* C9H11NO3S (space group P2_1/m, no. 11): r2SCAN+rVV10 m_e* 9.40 m₀